Computed values

When trigonal Au2CdGeO4 in #164 (at the lattice parameters of Ag2CdGeO4) is calculated with PBE+D3(BJ) (remark: doubtful), the ⟨d⟩ from the Au site to its 3 NNs is 2.420 Å.
When trigonal AuCNbSn in #156 (under 0.5 GPa pressure) is calculated with DFT-PBE (remark: doubtful), the ⟨d⟩ from the Au site to its 3 NNs is 2.105 Å.